First-principles data

PtCu3 (space group No. 12), neutral Cu vacancy (site 2 of 3), 32-atom simulation cell by r²SCAN+D3(BJ)-ATM -> DOS within ~0.4 eV of EF 0.327 states/eV per atom